Calculated properties

Calculations on CH₃N(a) → CH₃(a) + N(a) on RuAl(110)-Al/Ru with RPBE//rev-vdW-DF2 (remark: not checked against measurements) yield a ΔE_r (each adsorbed species calculated separately) of 0.12 eV.
With HSE06-D3(BJ)//r2SCAN+rVV10, we obtain for the ligand transfer F* + SiHCl(CH3)2 → Cl* + SiHF(CH3)2, which hands Cl to the added Zn atom (originally bonded to 5 F) on ZnF₂(110) slab with one more ZnF₂ unit (lateral cell area of 1.65 nm²) (remark: not checked against measurements; the product has a lower form) a ΔE (most strongly bound state found → separated products) of 1.19 eV.
Calculations on the surface reaction CH₃OH_ads → CH₂OH_ads + H_ads on C54-type TiSi₂(131) terminated by both Si and Ti atoms (axis convention a < b < c) with rev-vdW-DF2 (remark: not checked against measurements) yield a ΔE_r (each adsorbed species calculated separately) of 0.36 eV.
With rev-vdW-DF2 on r2SCAN+rVV10 geometries, we obtain for the reaction Te-O + HF → Te-F + H-O of one molecule with one Te-O bond in amorphous TeO2 (at one 1.99 Å bond picked as typical, with the attacked Te bonded to 4 O, and the leaving O to 2 Te at an angle of 126° to the bond) (remark: the same calculation in r2SCAN+rVV10 missed its lab check on reaction energies; a learned potential made the glass; other bonds change too; the molecule splits at another bond first; the attacked bond doesn't fully break) an overall reaction energy from the free gas molecule and guest-free glass to the product (negative if downhill) of 0.48 eV.